Q: What does r2SCAN with HSE06 band edges + a hydrogenic model with r2SCAN's band mass give for a C atom occupying a P lattice site (CP) in c-BP (in the growth that favours it most, with chemical potentials relative to the elements of 0 eV for C and -0.7 eV for P) (remark: not checked against measurements)?
A: The energy of formation for net charge 0 with the electron chemical potential at the VBM is 2.36 eV.

Task: estimate the HSE06 result for an Ag atom occupying a Ga lattice site (AgGa) in InGaZnO₄ [#10] (Ga and Zn ordered in rows, charge +1, spin 1/2, about Cs symmetry, nucleus: In with 6 O at 2.13 to 2.23 Å, 4.86 Å from the atom with the most spin, mean of 2 alike) (remark: the sign means little, as η is near 1).
Answer: CQ(¹¹⁵In) 158 MHz and ηQ 0.95

Task: estimate the transition-state theory on PBE0-D3(BJ) with Lindemann falloff result for the gas-phase reaction SiH3Cl → SiHCl + H2 (remark: the same calculation in ωB97M-V missed its lab check on main-group rates).
Answer: log₁₀ of the unimolecular rate constant k_uni (s⁻¹) at 300 °C in 100 Pa of N₂ -10.2

Q: What does PBEsol ΔSCF on r2SCAN+rVV10 geometries give for an O atom (in CHO2; bonded to C, and to Hf of the surface; one of 2 alike) of reacted HCOOH (split into CHO2 (on Hf) and H (on O)) on hydroxylated monoclinic HfO2(-111), with 2.3 terminal OH and 2.3 bridging OH per nm² (coverage 0.76 per nm²) (remark: not checked against measurements; other products may be lower)?
A: The O 1s CLS vs. C-bonded O in gas-phase HCOOH is -1.46 eV.

Task: estimate the ωB97M-V//ωB97X-D3(BJ) result for the gas-phase dissociation dmap⁺ (rearranged) → (CH3)2NCH2CHCH3⁺ (rearranged) + O (parent molecule: 1-dimethylamino-2-propoxyl radical) (remark: not checked against measurements).
Answer: ΔE of dissociation at 0 K 4.08 eV

Q: What does PBEsol on rescaled r2SCAN geometries give for a free-standing [111] nanowire (d = 0.64 nm) of RhSi [#198] (20 atoms per repeat, as Rh10Si10)?
A: The calculated energy gap is 0.11 eV.

Q: What does r2SCAN+rVV10 give for polar orthorhombic (Pca21) Hf0.5Zr0.5O2 with La on 3.12% of the cation sites, Ga on 3.12% of the cation sites and compensating vacancies on 1.56% of the O sites (stress-free, one quasi-random Hf15Zr15LaGaO63 cell, uniform polarization reversal with the polar and spacer layers swapping roles) (remark: the band's highest image may be no saddle; another path to the same state is lower)?
A: The saddle-point volume per cation site is 36.09 Å3 and the calculated Eg (at the transition state) is 3.94 eV.

Q: What does rev-vdW-DF2 give for an ordered monolayer of the alkyne C12H5F17 (R-C≡CH → RCC* + ½ H2, R = 1H,1H,2H,2H-perfluorodecyl) on bare W(110) surface (2.36 molecules per nm², 1 per cell) (remark: this kind of calculation missed its lab check; such tilts were far too large)?
A: The cant angle of the chains from the surface normal is 52 degrees.

Task: estimate the RPBE//rev-vdW-DF2 result for CH3F adsorbed on Cu(111) (remark: the same calculation in rev-vdW-DF2 missed its lab check).
Answer: Ead (negative = bound) 0.12 eV and formation energy relative to CH₄(g), HF(g) and H₂(g) 1.33 eV

Task: estimate the r2SCAN on HSE06 geometries result for Mg on Ga's site in β-Ga2O3 [C2/m] (charge +1, spin 1, on the Ga site with 6 O at a mean 2.00 Å, about C1 symmetry, nucleus: Ga with 4 O at 1.81 to 1.90 Å, 3.34 Å from the atom with the most spin) (remark: the isotropic part lacks core polarization; in a test radical the isotropic part was over 25% off the all-electron value).
Answer: gallium-69 contact hyperfine constant -31.6 MHz and b(⁶⁹Ga) (axial hf term, A∥ = a + 2b) -0.64 MHz

Task: estimate the PBE0-D3(BJ)/SMD//B3LYP-D4 result for the splitting of the silicon model compound SiH₂(OH)-Si(OH)₃ at the Si-Si bond by the HF₂⁻ anion in water (3 further explicit waters, etchant at 1 mol/L, associative path) (remark: this method missed its lab check; in ωB97M-V/SMD it lies below a neighboring minimum, so is no barrier from that side).
Answer: free energy of the H-transfer transition state TS4 relative to the isolated reactants at 25 °C 70.0 kJ/mol

Task: estimate the r2SCAN+rVV10 result for a C atom (in C2H6N; bonded to 3 H and N; one of 2 alike) of reacted Sn(NMe2)4 (split into C6H19N3Sn (with H from the slab, on Si) and C2H6N (on Si)) on (OH + H)/Si(100)-(2×1) (one pair per dimer, all OH on one side of the row) (coverage 0.85 per nm²) (remark: other products may be lower).
Answer: min. C-H bond distance 1.09 Å, longest C–H bond length 1.10 Å, length of the C–N bond 1.46 Å and height above the topmost non-hydrogen atom of the adsorbate-free surface 0.7 Å

Task: estimate the r2SCAN-D4/SMD//B3LYP-D4 result for the Si–H bond-breaking reaction of the model silicon cluster SiH(SiH₃)₂-H with water in the aqueous phase (2 further explicit waters, in pure water, direct path with no adduct) (remark: this method missed its lab check; the change with temperature is unreliable).
Answer: log10 k (Eyring, per bond, k in s⁻¹, 80 °C, pure water) -6.3 and log10 k (Eyring, per bond, k in s⁻¹, 160 °C, pure water) -4.4

Q: What does r2SCAN+rVV10 give for adsorption system of CH₃ on hydroxylated TiO₂(001) (anatase), 4.7 terminal OH nm^-2 (coverage 0.78 per nm², intact) (remark: a self-trapped state could be lower; the gap nearly closes, so it's sensitive to the cell and method; the real surface's reconstruction is left out)?
A: The minimum C-O distance between adsorbate C and surface O is 1.44 Å and the largest adsorption-induced change in C-H bond length is 0.012 Å.

Task: estimate the ωB97X-D3(BJ) result for the product complex of the gas-phase ligand exchange Ni(CH2CHCH2)Cp + SiH3N(CH3)2 → Ni(N(CH3)2)Cp + SiH3CH2CHCH2 (singlet).
Answer: entropy relative to the separated reactants at 298 K and 1 bar -211.3 J/(mol K) and sum of Hirshfeld charges on the atoms of the first reactant 0.18 e

Task: estimate the HSE06 result for a Ti atom occupying a Hf lattice site (TiHf) in hafnon (HfSiO₄) (in its lowest form at each charge) (remark: not checked against measurements).
Answer: charge-state transition level (0/-) referenced to the VBM 3.77 eV, dε(0/-1)/dP, referenced to the VBM 39 meV/GPa and pressure coefficient of the energy separation from the (0/-1) level up to the CBM -15 meV/GPa

Task: estimate the r2SCAN+rVV10 result for the reaction O-H* + SiH2(NEt2)2 → O-SiH(NEt2)2* + H2 (SiH2(NEt2)2 = bis(diethylamino)silane) on non-crystalline SiO₂ with 4.1 surface OH groups per square nanometer (1.45 nm² cell) (remark: one patch of a glass that a learned potential made; the slab has a lower form).
Answer: final-state (FS) bond length of the new Si–O bond 1.65 Å

Task: estimate the rev-vdW-DF2 result for the surface reaction Al(CH₃)₃_ads → Al(CH₃)₂_ads + CH₃_ads at the Al/Rh-terminated (110) surface of RhAl (remark: this method missed its lab check).
Answer: Ea from the adsorbed reactant 0.00 eV and transition-state energy relative to the gas-phase reactant -1.47 eV

Task: estimate the HSE06 ΔSCF on r2SCAN geometries result for a Te atom occupying an O lattice site (TeO) in bixbyite In₂O₃ (charge 0, atom: In with 5 O at 2.05 to 2.57 Å and 1 Te at 2.52 Å, 2.5 Å from the defect) (remark: such values missed their lab check, which had only other elements).
Answer: In 3d binding energy shift with respect to the corresponding site in the pristine bulk 0.14 eV and In 3d binding energy minus its site-averaged value in the defect-free lattice 0.15 eV

Q: What does HSE06 on r2SCAN geometries give for Ga-site Ge at a c-type TSD in GaN [#186] (Burgers vector [0001], line along [0001], lowest core structure found, one defect per 10.4 Å of line) (remark: the same calculation in r2SCAN missed its lab check in Si)?
A: The defect–dislocation interaction energy at defect charge q = +1, with attraction counted as positive is 0.80 eV.

Task: estimate the rev-vdW-DF2 result for MoI₄ adsorbate on Mo₅Si₃(110), Si-terminated (remark: some starts fell apart, so it may be short-lived).
Answer: nearest surface Si distance from adsorbate Mo 2.45 Å, shortest adsorbate-surface Mo-Mo bond length 2.81 Å, nearest surface Mo distance from adsorbate I 2.83 Å, nearest surface Si distance from adsorbate I 2.98 Å and longest Mo-I bond length in the adsorbate 2.80 Å

Q: What does ωB97X-D3(BJ) give for gaseous YCl2(NCO)⁺ (doublet, cation of: dichloro(isocyanato)yttrium)?
A: The q_Hirshfeld(Y) is 1.15 e, the least positive chlorine partial atomic charge (Hirshfeld) is -0.18 e, the highest net charge on an individual chlorine atom from Hirshfeld population analysis is -0.06 e, the Hirshfeld charge on the isocyanato ligand is 0.10 e, the Hirshfeld atomic spin population of yttrium is 0.00 and the lowest integrated spin density on a single Cl atom (Hirshfeld partitioning) is 0.00.

Q: What does rev-vdW-DF2 give for Ru(PF₃)(ads) on Ru(0001) (remark: this method missed its lab check; a bond is so stretched that an adsorbate may be little more than its pieces; a ligand is bound by another atom than usual)?
A: The formation energy (reference phases: Ru(s), HF(g), PH₃(g), H₂(g)) is -1.83 eV.

Q: What does transition-state theory with Eckart tunneling on PW6B95-D3(BJ)//ωB97X-D3(BJ) give for the gas-phase abstraction Mo(PhEt)2 + OH → Mo(cyclo[C(CHCH3)CHCHCHCHCH])(PhEt) + H2O (PhEt: ethylbenzene) (remark: not checked against measurements; in ωB97M-V at 300 °C it's limited by collisions, so only an upper bound; overstated, as the saddle lies below the reactants)?
A: The log10(k∞/cm³ molecule⁻¹ s⁻¹) at 100 °C is -9.3, the log10(k∞/cm³ molecule⁻¹ s⁻¹) at 200 °C is -9.2, the log10(k∞/cm³ molecule⁻¹ s⁻¹) at 300 °C is -9.2 and the log10(k∞/cm³ molecule⁻¹ s⁻¹) at 400 °C is -9.1.